Computed values

Pb3S2Se4Sn3(10-10) surface (space group No. 164), t_film = 7.3 Å / PBEsol / surface energy σ 0.37 J m⁻²
kotulskite (PdTe) (space group P63/mmc), (10-10) surface, 7.2 Å film / r2SCAN / surface energy σ 0.41 J m⁻²